First-principles data

Formula  Space group  Theory  Mixing enthalpy with respect to Imm2 In3N2As and Imm2 Ga3N2As [meV per atom]
InGa2N2As  Cm  HSE12  -0.056